First-principles data

Calculations on a (V_O + 2H) defect near the interface of Al<sub>2</sub>O<sub>3</sub> with the GaN(0001) substrate (1.1 Å deep in a-Al<sub>2</sub>O<sub>3</sub> on Ga-face GaN (0001), interface 1) with HSE (remark: one site in one model; not checked against measurements) yield a binding energy (positive if bound) relative to 2 separate atoms of interstitial H 5.1 Å into the amorphous Al2O3 (Fermi level at the CBM of GaN) of 1.23 eV.